DFT results

When a defect pair of a N-on-S substitution and a F-on-S substitution in molybdenite (molybdenum disulfide) [P63/mmc] (2H polytype, lattice parameters from experiment, C3v defect in the 0 charge state) is calculated with DFT-PBEsol, the mean distance from N to 3 Mo neighbours (for the defect's N) is 1.971 Å and the mean distance from F to 3 Mo neighbours (for the defect's F) is 2.270 Å.